When the (11-20) surface of Ti2VCN2 (space group P3m1) (7.4 Å film) is calculated with DFT (PBEsol), the electronic density of states near the Fermi level (within about 0.2 eV) is 0.505 states/eV per atom.